Calculated properties

| Formula | Case | Functional | Remark | Energy relative to the separated atoms at R = 0.25 Å [eV] | Energy relative to the separated atoms at R = 0.3 Å [eV] | Energy relative to the separated atoms at R = 0.35 Å [eV] | Energy relative to the separated atoms at R = 0.4 Å [eV] | Energy relative to the separated atoms at R = 0.45 Å [eV] | Energy relative to the separated atoms at R = 0.5 Å [eV] |
|---|---|---|---|---|---|---|---|---|---|
| an isolated pair of neutral H and Cr atoms | lowest electronic state found, relative to the separate atoms | scalar-relativistic ωB97M-V | not checked against measurements | 387.3 | 260.6 | 179.2 | 125.8 | 90.06 | 65.72 |